Q: What does harmonic transition-state theory on rev-vdW-DF2 give for the elementary step Al(CH$_{3}$CH(CH$_{2}$)CH$_{3}$)F$_{2}$* → F* + Al(CH$_{3}$CH(CH$_{2}$)CH$_{3}$)F* on the Al termination of Al$_{3}$Ta(110) (remark: this method missed its lab check on barriers)?
A: The log10 of the forward rate constant in s⁻¹ at 200 °C is 5.3, the log10 of the forward rate constant in s⁻¹ at 300 °C is 6.7, the log10 of the forward rate constant in s⁻¹ at 400 °C is 7.7, the log10(k$_{rev}$/s⁻¹) at 300 °C, per site at unit coverages is 12.4 and the log10 of the reactive sticking coefficient at 300 °C is 0.0.

Q: What does harmonic transition-state theory on r²SCAN+rVV10//rev-vdW-DF2 give for Rh(PF$_{3}$)$_{2}$ dissociation into Rh(PF$_{3}$) and PF$_{3}$ on the Si-terminated (011) surface of MnP-type RhSi (lattice axes b < a < c) (remark: the same calculation in rev-vdW-DF2 missed its lab check on barriers)?
A: The log10 of the forward rate constant in s⁻¹ at 200 °C is -3.5, the log10 of the forward rate constant in s⁻¹ at 300 °C is -0.7, the log10 of the forward rate constant in s⁻¹ at 400 °C is 1.3 and the log10(k$_{rev}$/s⁻¹) at 300 °C, per site at unit coverages is 5.2.

Q: What does harmonic transition-state theory on r²SCAN+rVV10//rev-vdW-DF2 give for the surface reaction MoO$_{2}$I$_{2}$(ads) + H(ads) → MoO$_{2}$I(ads) + HI(ads) on Mo(321) (remark: the same calculation in rev-vdW-DF2 missed its lab check on barriers; only an estimate, as no saddle converged)?
A: The log₁₀(k$_{1}$/s⁻¹), forward step, per site with θ = 1 for each adsorbed reactant, T = 200 °C is -13.5, the log₁₀(k$_{1}$/s⁻¹), forward step, per site with θ = 1 for each adsorbed reactant, T = 300 °C is -8.7 and the log₁₀(k$_{1}$/s⁻¹), forward step, per site with θ = 1 for each adsorbed reactant, T = 400 °C is -5.4.

Q: What does harmonic transition-state theory on r²SCAN+rVV10//rev-vdW-DF2 give for the reaction SiH3Cl* → SiH2Cl* + H* on Ni/Si-terminated NiSi(010) (axes b < a < c) (remark: the same calculation in rev-vdW-DF2 missed its lab check on barriers)?
A: The log10 of the forward rate constant in s⁻¹ at 200 °C is 11.8, the log10 of the forward rate constant in s⁻¹ at 300 °C is 12.1, the log10 of the forward rate constant in s⁻¹ at 400 °C is 12.2, the log10(k$_{rev}$/s⁻¹) at 300 °C, per site at unit coverages is 6.2 and the log10 of the reactive sticking coefficient at 300 °C is 0.0.